First-principles data

Calculations on tetragonal NbRuSi [I4mm] with PET-OMat-S (machine-learned potential) yield a bulk modulus B of 204 GPa.
Calculations on Al4P2AsSb [Amm2] with DFT-PBEsol (remark: without LO-TO splitting) yield a top zone-centre optical mode of 412 cm⁻¹.
With SevenNet-l3i5 (machine-learned potential), we obtain for tetragonal TiNi₂B₂ [I4/mmm] an elastic stiffness constant C44 of 93.33 GPa, a Hill-averaged Poisson ratio of 0.301, an aggregate compressional wave velocity V_P of 7.132 km s⁻¹, a transverse sound velocity v_t of the polycrystalline aggregate of 3.803 km s⁻¹ and an elastic-constant Debye temperature T_D of 597.5 K.
With DFT-PBEsol, we obtain for orthorhombic K₂SnBrI₃ [Immm] a directionally averaged hole effective mass (harmonic mean) of 0.103 m_0.
Calculations on tetragonal In₂GaP₃ [I-4m2] (-2.25% biaxial strain in the (001) plane) with DFT (r2SCAN) yield a strain component in the direction normal to (001) of 2.194 %.
With DFT (r2SCAN), we obtain for YAP (YAlO₃) (-1.6% biaxial strain in the (001) plane) an a of 5.241 Å, a unit cell dimension b of 7.260 Å, a lattice parameter c of 5.239 Å, a ρ of 5.461 g/cm³, an average nearest-neighbor distance of 1.959 Å and a shortest bond length from Y to its first coordination sphere of 2.253 Å. As measured, YAlO3 (perovskite, Pnma) has a = 3.68 Å (pseudocubic one-formula cell, on the paper's own axes). As measured, unstrained YAlO3 (perovskite, Pnma) has a density of 5.37 g/cm³ (single crystal).
With SOGGA11, we obtain for MgHgS2 [Pmc21] a CBM effective mass of 0.25 m_0.
With DFT (r2SCAN), we obtain for orthorhombic WMo₂Si₆ [C222] a formation energy of -0.37 eV per atom.